Relaxed structures from a DFT study of SiH2(NEt2)2 adsorbed on bare TiN(111), ending in Ti

They can include metastable forms and reference structures, such as a clean host or a free molecule. Learned potentials proposed many of the starting structures, and made any amorphous part.

A slab (C8H22N59O19SiTi76, net moment 9 μB), relaxed in rev-vdW-DF2 with the first 76 atoms held:
185
Lattice="13.0385 0 0 -6.5193 11.2917 0 0 0 32.0448" pbc="T T F"
O 1.715 0.198 5.007
O 6.863 0.792 5.007
O 12.009 1.387 5.007
O 4.118 1.981 5.007
O 9.264 2.576 5.007
O 1.373 3.169 5.007
O 6.519 3.764 5.007
O -1.373 4.358 5.007
O 3.774 4.953 5.007
O 8.921 5.547 5.007
O 1.029 6.142 5.007
O 6.177 6.735 5.007
O -1.715 7.329 5.007
O 3.431 7.924 5.007
O -4.46 8.518 5.007
O 0.686 9.113 5.007
O 5.833 9.707 5.007
O -2.059 10.301 5.007
O 3.088 10.895 5.007
Ti 3.431 0.397 5.958
Ti 8.578 0.99 5.958
Ti 0.686 1.585 5.958
Ti 5.833 2.179 5.958
Ti 10.979 2.773 5.958
Ti 3.088 3.368 5.958
Ti 8.234 3.962 5.958
Ti 0.344 4.556 5.958
Ti 5.49 5.15 5.958
Ti -2.401 5.745 5.958
Ti 2.745 6.339 5.958
Ti 7.892 6.934 5.958
Ti 0 7.527 5.958
Ti 5.147 8.122 5.958
Ti -2.745 8.716 5.958
Ti 2.401 9.311 5.958
Ti -5.49 9.905 5.958
Ti -0.344 10.5 5.958
Ti 4.804 11.094 5.958
N 0 0 7.18
N 5.147 0.595 7.18
N 10.293 1.189 7.18
N 2.401 1.782 7.18
N 7.549 2.377 7.18
N -0.344 2.971 7.18
N 4.804 3.566 7.18
N 9.951 4.16 7.18
N 2.059 4.755 7.18
N 7.205 5.348 7.18
N -0.686 5.943 7.18
N 4.46 6.537 7.18
N -3.431 7.132 7.18
N 1.715 7.726 7.18
N 6.863 8.321 7.18
N -1.029 8.915 7.18
N 4.118 9.508 7.18
N -3.774 10.103 7.18
N 1.373 10.697 7.18
Ti 1.715 0.198 8.401
Ti 6.863 0.792 8.401
Ti 12.009 1.387 8.401
Ti 4.118 1.981 8.401
Ti 9.264 2.576 8.401
Ti 1.373 3.169 8.401
Ti 6.519 3.764 8.401
Ti -1.373 4.358 8.401
Ti 3.774 4.953 8.401
Ti 8.921 5.547 8.401
Ti 1.029 6.142 8.401
Ti 6.177 6.735 8.401
Ti -1.715 7.329 8.401
Ti 3.431 7.924 8.401
Ti -4.46 8.518 8.401
Ti 0.686 9.113 8.401
Ti 5.833 9.707 8.401
Ti -2.059 10.301 8.401
Ti 3.088 10.895 8.401
N 3.43 0.394 9.641
N 8.577 0.992 9.637
N 0.687 1.588 9.635
N 5.831 2.178 9.639
N 10.98 2.774 9.637
N 3.089 3.37 9.638
N 8.233 3.964 9.639
N 0.345 4.559 9.639
N 5.492 5.154 9.641
N -2.403 5.748 9.639
N 2.746 6.34 9.639
N 7.895 6.931 9.638
N -0.003 7.531 9.637
N 5.147 8.121 9.636
N -2.749 8.716 9.643
N 2.398 9.312 9.635
N -5.487 9.904 9.637
N -0.347 10.498 9.64
N 4.804 11.094 9.635
Ti 0.005 0.012 10.87
Ti 5.143 0.594 10.881
Ti 10.294 1.19 10.876
Ti 2.402 1.785 10.877
Ti 7.545 2.379 10.877
Ti -0.343 2.974 10.878
Ti 4.805 3.567 10.879
Ti 9.95 4.16 10.872
Ti 2.062 4.759 10.881
Ti 7.208 5.356 10.885
Ti -0.686 5.945 10.875
Ti 4.462 6.542 10.881
Ti -3.436 7.135 10.892
Ti 1.715 7.728 10.873
Ti 6.871 8.31 10.865
Ti -1.038 8.916 10.886
Ti 4.105 9.509 10.87
Ti -3.776 10.101 10.891
Ti 1.369 10.701 10.878
N 1.72 0.211 12.109
N 6.861 0.792 12.108
N 12.008 1.386 12.106
N 4.114 1.98 12.11
N 9.264 2.574 12.1
N 1.373 3.17 12.108
N 6.521 3.766 12.108
N -1.371 4.356 12.1
N 3.776 4.956 12.112
N 8.919 5.548 12.115
N 1.034 6.143 12.106
N 6.187 6.738 12.14
N -1.717 7.331 12.111
N 3.411 7.924 12.103
N -4.462 8.513 12.142
N 0.686 9.116 12.105
N 5.828 9.713 12.055
N -2.066 10.298 12.12
N 3.089 10.898 12.106
Ti 3.427 0.405 13.211
Ti 8.58 0.991 13.215
Ti 0.682 1.589 13.214
Ti 5.834 2.173 13.217
Ti 10.979 2.774 13.214
Ti 3.087 3.368 13.218
Ti 8.246 3.943 13.201
Ti 0.344 4.559 13.219
Ti 5.483 5.13 13.212
Ti -2.387 5.728 13.193
Ti 2.741 6.346 13.214
Ti 0.011 7.527 13.208
Ti 5.152 8.158 13.196
Ti 2.397 9.318 13.212
Ti -5.534 9.9 13.207
Ti -0.343 10.501 13.217
Ti 4.806 11.091 13.213
Ti 7.899 6.94 13.28
Ti -2.726 8.707 13.259
H 5.176 7.703 14.989
H -5.159 9.671 14.995
H -2.539 7.613 15.119
Si 6.564 8.655 15.241
H 6.014 5.805 15.289
N 7.641 7.139 15.536
H -3.375 9.18 15.632
H 7.555 5.045 15.821
C -3.08 8.162 15.945
C 6.895 5.922 15.967
H -0.019 0.745 16.23
C 8.808 7.304 16.452
H 4.137 8.604 16.61
H 9.208 6.294 16.658
H -2.315 8.276 16.728
N 6.081 9.347 16.77
H 4.195 10.347 16.835
H -5.062 10.177 17.07
C 4.667 9.397 17.161
C 0.03 0.477 17.299
C 6.321 5.913 17.383
H 8.456 7.714 17.416
H 5.786 4.965 17.536
H 5.617 6.741 17.531
C 6.954 10.303 17.461
H 12.084 0.688 17.743
H 0.767 1.133 17.785
H 7.11 5.984 18.144
H 7.008 10.049 18.537
C 4.432 9.214 18.66
H 3.351 9.163 18.859
H 4.894 8.287 19.03
H 4.836 10.05 19.248

A slab (C8H22N59O19SiTi76, net moment 8.7 μB), relaxed in vdW-DF2 with the first 76 atoms held:
185
Lattice="13.3432 0 0 -6.6716 11.5556 0 0 0 32.7936" pbc="T T F"
O 1.756 0.203 5.124
O 7.023 0.811 5.124
O 12.289 1.419 5.124
O 4.214 2.027 5.124
O 9.48 2.636 5.124
O 1.405 3.243 5.124
O 6.671 3.852 5.124
O -1.405 4.46 5.124
O 3.862 5.069 5.124
O 9.13 5.676 5.124
O 1.054 6.285 5.124
O 6.321 6.893 5.124
O -1.756 7.5 5.124
O 3.511 8.109 5.124
O -4.564 8.717 5.124
O 0.702 9.326 5.124
O 5.97 9.933 5.124
O -2.107 10.542 5.124
O 3.16 11.15 5.124
Ti 3.511 0.406 6.098
Ti 8.778 1.014 6.098
Ti 0.702 1.622 6.098
Ti 5.97 2.23 6.098
Ti 11.236 2.838 6.098
Ti 3.16 3.446 6.098
Ti 8.427 4.055 6.098
Ti 0.351 4.663 6.098
Ti 5.618 5.271 6.098
Ti -2.457 5.879 6.098
Ti 2.809 6.487 6.098
Ti 8.076 7.096 6.098
Ti 0 7.703 6.098
Ti 5.267 8.312 6.098
Ti -2.809 8.92 6.098
Ti 2.458 9.529 6.098
Ti -5.618 10.136 6.098
Ti -0.352 10.745 6.098
Ti 4.916 11.353 6.098
N 0 0 7.348
N 5.268 0.609 7.348
N 10.534 1.216 7.348
N 2.458 1.824 7.348
N 7.725 2.433 7.348
N -0.352 3.041 7.348
N 4.916 3.649 7.348
N 10.183 4.257 7.348
N 2.107 4.866 7.348
N 7.373 5.473 7.348
N -0.702 6.082 7.348
N 4.564 6.69 7.348
N -3.511 7.299 7.348
N 1.756 7.906 7.348
N 7.023 8.515 7.348
N -1.054 9.123 7.348
N 4.214 9.73 7.348
N -3.862 10.339 7.348
N 1.405 10.947 7.348
Ti 1.756 0.203 8.597
Ti 7.023 0.811 8.597
Ti 12.289 1.419 8.597
Ti 4.214 2.027 8.597
Ti 9.48 2.636 8.597
Ti 1.405 3.243 8.597
Ti 6.671 3.852 8.597
Ti -1.405 4.46 8.597
Ti 3.862 5.069 8.597
Ti 9.13 5.676 8.597
Ti 1.054 6.285 8.597
Ti 6.321 6.893 8.597
Ti -1.756 7.5 8.597
Ti 3.511 8.109 8.597
Ti -4.564 8.717 8.597
Ti 0.702 9.326 8.597
Ti 5.97 9.933 8.597
Ti -2.107 10.542 8.597
Ti 3.16 11.15 8.597
N 3.509 0.402 9.863
N 8.778 1.015 9.858
N 0.702 1.623 9.857
N 5.967 2.228 9.859
N 11.236 2.84 9.858
N 3.16 3.447 9.858
N 8.425 4.058 9.861
N 0.353 4.667 9.86
N 5.621 5.275 9.865
N -2.459 5.883 9.861
N 2.812 6.489 9.862
N 8.077 7.095 9.865
N -0.001 7.706 9.858
N 5.27 8.311 9.862
N -2.814 8.919 9.865
N 2.457 9.53 9.857
N -5.616 10.133 9.863
N -0.354 10.745 9.859
N 4.917 11.353 9.856
Ti 0.007 0.009 11.124
Ti 5.264 0.605 11.13
Ti 10.535 1.218 11.125
Ti 2.457 1.825 11.127
Ti 7.72 2.435 11.125
Ti -0.351 3.045 11.128
Ti 4.916 3.648 11.126
Ti 10.184 4.258 11.121
Ti 2.112 4.869 11.13
Ti 7.376 5.484 11.141
Ti -0.701 6.085 11.126
Ti 4.568 6.699 11.139
Ti -3.519 7.301 11.146
Ti 1.757 7.91 11.125
Ti 7.034 8.499 11.13
Ti -1.058 9.126 11.129
Ti 4.203 9.73 11.124
Ti -3.869 10.338 11.145
Ti 1.402 10.951 11.127
N 5.966 9.939 12.339
N 1.759 0.212 12.396
N 7.022 0.81 12.386
N 12.289 1.42 12.382
N 4.21 2.025 12.388
N 9.482 2.633 12.378
N 1.404 3.244 12.387
N 6.673 3.85 12.385
N -1.403 4.46 12.38
N 3.863 5.072 12.39
N 9.129 5.677 12.397
N 1.057 6.285 12.385
N -1.755 7.502 12.387
N 3.496 8.11 12.392
N -4.569 8.711 12.441
N 0.703 9.329 12.384
N -2.113 10.54 12.394
N 3.161 11.154 12.383
N 6.328 6.899 12.453
Ti 3.511 0.417 13.515
Ti 8.781 1.013 13.523
Ti 0.696 1.627 13.517
Ti 5.971 2.222 13.525
Ti 11.236 2.839 13.521
Ti 3.158 3.445 13.526
Ti 8.442 4.031 13.502
Ti 0.352 4.664 13.528
Ti 5.604 5.229 13.51
Ti -2.444 5.864 13.506
Ti 2.796 6.492 13.517
Ti 0.009 7.706 13.519
Ti 5.273 8.37 13.533
Ti -2.773 8.913 13.541
Ti 2.453 9.539 13.517
Ti -5.669 10.13 13.54
Ti -0.351 10.745 13.524
Ti 4.915 11.359 13.519
Ti 8.096 7.09 13.619
H -5.28 9.821 15.337
H 5.304 8.022 15.371
H 6.097 5.987 15.61
Si 6.706 8.894 15.629
H -2.844 8.076 15.694
N 7.718 7.323 15.964
H 7.561 5.231 16.272
C 6.906 6.103 16.353
C -3.33 8.368 16.645
H -3.618 9.414 16.611
H -0.271 0.886 16.658
C 8.86 7.41 16.962
H 9.275 6.399 17.052
H 4.316 8.814 17.112
N 6.227 9.678 17.13
H -5.274 10.669 17.317
H -2.554 8.252 17.407
H 4.288 10.54 17.377
C 4.831 9.62 17.636
C -0.116 0.592 17.7
C 6.208 6.095 17.728
H 5.699 5.134 17.843
H 5.463 6.884 17.805
C 7.085 10.701 17.785
H 8.451 7.685 17.94
H 0.611 1.278 18.144
H 12.281 0.719 18.23
H 6.917 6.2 18.549
H 7.237 10.433 18.84
C 4.718 9.386 19.157
H 3.667 9.25 19.425
H 5.271 8.496 19.464
H 5.097 10.234 19.731

A slab (C8H22N59O19SiTi76, net moment 5.2 μB), relaxed in rev-vdW-DF2 with the first 76 atoms held:
185
Lattice="13.0385 0 0 -6.5193 11.2917 0 0 0 32.0448" pbc="T T F"
O 1.715 0.198 5.007
O 6.863 0.792 5.007
O 12.009 1.387 5.007
O 4.118 1.981 5.007
O 9.264 2.576 5.007
O 1.373 3.169 5.007
O 6.519 3.764 5.007
O -1.373 4.358 5.007
O 3.774 4.953 5.007
O 8.921 5.547 5.007
O 1.029 6.142 5.007
O 6.177 6.735 5.007
O -1.715 7.329 5.007
O 3.431 7.924 5.007
O -4.46 8.518 5.007
O 0.686 9.113 5.007
O 5.833 9.707 5.007
O -2.059 10.301 5.007
O 3.088 10.895 5.007
Ti 3.431 0.397 5.958
Ti 8.578 0.99 5.958
Ti 0.686 1.585 5.958
Ti 5.833 2.179 5.958
Ti 10.979 2.773 5.958
Ti 3.088 3.368 5.958
Ti 8.234 3.962 5.958
Ti 0.344 4.556 5.958
Ti 5.49 5.15 5.958
Ti -2.401 5.745 5.958
Ti 2.745 6.339 5.958
Ti 7.892 6.934 5.958
Ti 0 7.527 5.958
Ti 5.147 8.122 5.958
Ti -2.745 8.716 5.958
Ti 2.401 9.311 5.958
Ti -5.49 9.905 5.958
Ti -0.344 10.5 5.958
Ti 4.804 11.094 5.958
N 0 0 7.18
N 5.147 0.595 7.18
N 10.293 1.189 7.18
N 2.401 1.782 7.18
N 7.549 2.377 7.18
N -0.344 2.971 7.18
N 4.804 3.566 7.18
N 9.951 4.16 7.18
N 2.059 4.755 7.18
N 7.205 5.348 7.18
N -0.686 5.943 7.18
N 4.46 6.537 7.18
N -3.431 7.132 7.18
N 1.715 7.726 7.18
N 6.863 8.321 7.18
N -1.029 8.915 7.18
N 4.118 9.508 7.18
N -3.774 10.103 7.18
N 1.373 10.697 7.18
Ti 1.715 0.198 8.401
Ti 6.863 0.792 8.401
Ti 12.009 1.387 8.401
Ti 4.118 1.981 8.401
Ti 9.264 2.576 8.401
Ti 1.373 3.169 8.401
Ti 6.519 3.764 8.401
Ti -1.373 4.358 8.401
Ti 3.774 4.953 8.401
Ti 8.921 5.547 8.401
Ti 1.029 6.142 8.401
Ti 6.177 6.735 8.401
Ti -1.715 7.329 8.401
Ti 3.431 7.924 8.401
Ti -4.46 8.518 8.401
Ti 0.686 9.113 8.401
Ti 5.833 9.707 8.401
Ti -2.059 10.301 8.401
Ti 3.088 10.895 8.401
N 3.433 0.398 9.635
N 8.581 0.991 9.638
N 0.683 1.589 9.64
N 5.834 2.182 9.638
N 10.977 2.775 9.641
N 3.086 3.373 9.639
N 8.233 3.964 9.64
N 0.34 4.553 9.638
N 5.488 5.155 9.639
N -2.402 5.742 9.636
N 2.743 6.341 9.643
N 7.891 6.935 9.639
N 0.003 7.526 9.636
N 5.146 8.124 9.638
N -2.742 8.716 9.635
N 2.401 9.31 9.638
N -5.492 9.907 9.637
N -0.34 10.495 9.635
N 4.801 11.095 9.639
Ti -0.004 0.005 10.876
Ti 5.154 0.588 10.875
Ti 10.294 1.193 10.89
Ti 2.408 1.787 10.86
Ti 7.545 2.377 10.879
Ti -0.355 2.97 10.891
Ti 4.799 3.566 10.869
Ti 9.951 4.161 10.889
Ti 2.056 4.755 10.876
Ti 7.2 5.353 10.88
Ti -0.691 5.94 10.868
Ti 4.461 6.545 10.886
Ti -3.435 7.131 10.877
Ti 1.714 7.733 10.889
Ti 6.861 8.32 10.881
Ti -1.023 8.911 10.883
Ti 4.115 9.508 10.88
Ti -3.77 10.11 10.871
Ti 1.375 10.702 10.876
N 1.715 0.199 12.097
N 6.868 0.782 12.105
N 12.001 1.386 12.114
N 4.126 1.969 12.093
N 9.266 2.577 12.119
N 1.363 3.169 12.084
N 6.52 3.769 12.105
N -1.382 4.35 12.124
N 3.771 4.964 12.095
N 8.919 5.548 12.106
N 1.023 6.14 12.098
N 6.179 6.744 12.116
N -1.717 7.342 12.094
N 3.429 7.935 12.116
N -4.465 8.517 12.103
N 0.687 9.119 12.103
N 5.83 9.702 12.108
N -2.052 10.295 12.096
N 3.086 10.894 12.116
Ti 3.419 0.413 13.201
Ti 8.567 0.987 13.217
Ti 0.72 1.585 13.194
Ti 5.824 2.196 13.199
Ti 3.077 3.381 13.239
Ti 8.242 3.97 13.21
Ti 0.333 4.567 13.242
Ti 5.476 5.128 13.218
Ti -2.367 5.771 13.207
Ti 2.734 6.326 13.23
Ti 7.901 6.924 13.216
Ti 5.145 8.117 13.219
Ti -2.765 8.736 13.195
Ti 2.392 9.304 13.21
Ti -5.492 9.904 13.214
Ti -0.347 10.501 13.196
Ti 4.811 11.085 13.214
Ti 10.979 2.752 13.262
Ti -0.029 7.492 13.257
H 2.405 1.778 14.212
H 4.818 3.547 14.182
C -0.665 6 14.947
H 2.29 6.504 15.087
H 0.184 8.142 15.134
H -1.2 2.277 15.216
Si 2.024 4.893 15.231
H -1.742 5.735 15.204
H 10.64 3.693 15.344
N 0.159 4.849 15.365
C -0.366 7.3 15.697
C -1.608 3.1 15.868
H 3.809 2.939 16.071
H -1.285 7.778 16.061
C -0.461 3.966 16.379
H 5.262 4.979 16.424
H 0.321 7.13 16.54
H 10.918 2.583 16.692
H 0.337 3.317 16.77
N 2.563 4.435 16.814
C 3.721 3.549 16.983
C 5.041 4.271 17.24
H -0.814 4.591 17.222
H 5.867 3.546 17.294
H 1.294 5.81 17.734
H 3.516 2.832 17.799
C 2.21 5.251 17.98
H 5.027 4.838 18.183
H 2.987 6.016 18.177
H 1.208 3.66 19.088
C 1.96 4.445 19.255
H 2.877 3.965 19.624
H 1.594 5.112 20.05

A slab (C8H22N59O19SiTi76, net moment 5.2 μB), relaxed in vdW-DF2 with the first 76 atoms held:
185
Lattice="13.3432 0 0 -6.6716 11.5556 0 0 0 32.7936" pbc="T T F"
O 1.756 0.203 5.124
O 7.023 0.811 5.124
O 12.289 1.419 5.124
O 4.214 2.027 5.124
O 9.48 2.636 5.124
O 1.405 3.243 5.124
O 6.671 3.852 5.124
O -1.405 4.46 5.124
O 3.862 5.069 5.124
O 9.13 5.676 5.124
O 1.054 6.285 5.124
O 6.321 6.893 5.124
O -1.756 7.5 5.124
O 3.511 8.109 5.124
O -4.564 8.717 5.124
O 0.702 9.326 5.124
O 5.97 9.933 5.124
O -2.107 10.542 5.124
O 3.16 11.15 5.124
Ti 3.511 0.406 6.098
Ti 8.778 1.014 6.098
Ti 0.702 1.622 6.098
Ti 5.97 2.23 6.098
Ti 11.236 2.838 6.098
Ti 3.16 3.446 6.098
Ti 8.427 4.055 6.098
Ti 0.351 4.663 6.098
Ti 5.618 5.271 6.098
Ti -2.457 5.879 6.098
Ti 2.809 6.487 6.098
Ti 8.076 7.096 6.098
Ti 0 7.703 6.098
Ti 5.267 8.312 6.098
Ti -2.809 8.92 6.098
Ti 2.458 9.529 6.098
Ti -5.618 10.136 6.098
Ti -0.352 10.745 6.098
Ti 4.916 11.353 6.098
N 0 0 7.348
N 5.268 0.609 7.348
N 10.534 1.216 7.348
N 2.458 1.824 7.348
N 7.725 2.433 7.348
N -0.352 3.041 7.348
N 4.916 3.649 7.348
N 10.183 4.257 7.348
N 2.107 4.866 7.348
N 7.373 5.473 7.348
N -0.702 6.082 7.348
N 4.564 6.69 7.348
N -3.511 7.299 7.348
N 1.756 7.906 7.348
N 7.023 8.515 7.348
N -1.054 9.123 7.348
N 4.214 9.73 7.348
N -3.862 10.339 7.348
N 1.405 10.947 7.348
Ti 1.756 0.203 8.597
Ti 7.023 0.811 8.597
Ti 12.289 1.419 8.597
Ti 4.214 2.027 8.597
Ti 9.48 2.636 8.597
Ti 1.405 3.243 8.597
Ti 6.671 3.852 8.597
Ti -1.405 4.46 8.597
Ti 3.862 5.069 8.597
Ti 9.13 5.676 8.597
Ti 1.054 6.285 8.597
Ti 6.321 6.893 8.597
Ti -1.756 7.5 8.597
Ti 3.511 8.109 8.597
Ti -4.564 8.717 8.597
Ti 0.702 9.326 8.597
Ti 5.97 9.933 8.597
Ti -2.107 10.542 8.597
Ti 3.16 11.15 8.597
N 3.512 0.409 9.858
N 8.779 1.014 9.857
N 0.701 1.625 9.862
N 5.969 2.234 9.861
N 11.235 2.84 9.861
N 3.157 3.452 9.865
N 8.427 4.056 9.861
N 0.349 4.662 9.864
N 5.618 5.273 9.861
N -2.454 5.878 9.862
N 2.805 6.488 9.866
N 8.078 7.096 9.86
N 0.001 7.7 9.863
N 5.266 8.313 9.859
N -2.805 8.919 9.858
N 2.456 9.527 9.86
N -5.619 10.138 9.858
N -0.35 10.741 9.858
N 4.915 11.353 9.858
Ti -0.002 0.004 11.124
Ti 5.274 0.603 11.126
Ti 10.533 1.217 11.131
Ti 2.465 1.831 11.115
Ti 7.721 2.433 11.129
Ti -0.359 3.041 11.14
Ti 4.906 3.65 11.123
Ti 10.188 4.261 11.137
Ti 2.103 4.867 11.129
Ti 7.37 5.478 11.131
Ti -0.699 6.078 11.139
Ti 4.567 6.697 11.133
Ti -3.513 7.297 11.129
Ti 1.75 7.914 11.14
Ti 7.024 8.513 11.131
Ti -1.045 9.116 11.14
Ti 4.212 9.73 11.129
Ti -3.857 10.347 11.119
Ti 1.405 10.954 11.126
N 1.754 0.202 12.377
N 7.027 0.803 12.387
N 12.281 1.414 12.384
N 4.223 2.014 12.378
N 9.483 2.637 12.39
N 1.397 3.24 12.374
N 6.674 3.857 12.388
N -1.411 4.456 12.419
N 3.859 5.082 12.376
N 9.129 5.678 12.387
N 1.043 6.283 12.402
N 6.325 6.902 12.394
N -1.754 7.51 12.388
N 3.511 8.126 12.391
N -4.568 8.716 12.382
N 0.703 9.335 12.386
N 5.967 9.929 12.386
N -2.099 10.537 12.377
N 3.159 11.149 12.394
Ti 3.498 0.418 13.508
Ti 8.769 1.012 13.524
Ti 0.726 1.613 13.506
Ti 5.961 2.247 13.51
Ti 11.232 2.8 13.535
Ti 8.442 4.062 13.516
Ti 5.613 5.253 13.525
Ti -2.443 5.907 13.527
Ti 2.811 6.487 13.516
Ti 8.086 7.086 13.524
Ti 5.27 8.307 13.522
Ti -2.832 8.946 13.504
Ti 2.448 9.531 13.509
Ti -5.621 10.13 13.521
Ti -0.358 10.751 13.503
Ti 4.926 11.348 13.521
Ti 3.145 3.469 13.568
Ti 0.338 4.642 13.575
Ti -0.035 7.684 13.592
H 2.459 1.805 14.499
H 4.937 3.632 14.495
C -0.637 6.132 15.353
H 2.342 6.602 15.39
Si 2.146 5.028 15.58
H -1.687 5.846 15.594
H 0.23 8.225 15.634
N 0.22 4.958 15.709
H -1.542 2.676 15.853
C -0.334 7.412 16.171
H 10.897 4.087 16.497
H -1.252 7.885 16.52
C -1.611 3.41 16.676
H 3.112 2.758 16.837
C -0.268 4.125 16.866
H 5.42 3.788 17.035
H 0.307 7.191 17.029
H 0.501 3.375 17.065
N 2.829 4.806 17.166
H 11.5 2.825 17.571
C 3.339 3.486 17.619
H 2.744 6.859 17.591
H -0.323 4.768 17.754
C 4.854 3.45 17.906
H 5.157 2.425 18.135
C 3.017 5.937 18.11
H 4.08 6.036 18.359
H 2.792 3.157 18.514
H 5.125 4.075 18.759
H 1.128 5.793 19.21
C 2.201 5.827 19.415
H 2.464 4.932 19.983
H 2.399 6.694 20.05
